With r2SCAN+rVV10, we obtain for ZrCp(NMe2)3 adsorbed on hydroxylated monoclinic ZrO2(-111), with 4.5 bridging OH per nm² (coverage 0.75 per nm², intact) (remark: not checked against measurements) an electronic adsorption energy ΔE_ads, exothermic negative of -1.62 eV.
With rev-vdW-DF2, we obtain for BH3 adsorbed on bare Ru(0001) (coverage 0.99 per nm², intact) (remark: the same calculation in r2SCAN+rVV10 missed its lab check; counts from the monomer, though the vapour can be largely dimers) an electronic adsorption energy ΔE_ads, exothermic negative of -3.00 eV.
Calculations on CH4 adsorbed on Cu(111) with optB88-vdW//rev-vdW-DF2 (remark: the same calculation in rev-vdW-DF2 missed its lab check) yield an adsorbate binding energy (negative = attractive) of -0.16 eV.
With RPBE-D3//r2SCAN+rVV10, we obtain for AlEt3 adsorbed on Si(100)-(2×1), with one H on each dimer atom (coverage 0.85 per nm², intact) (remark: not checked against measurements; counts from the monomer, though the vapour can be largely dimers) an electronic adsorption energy ΔE_ads, exothermic negative of -0.62 eV.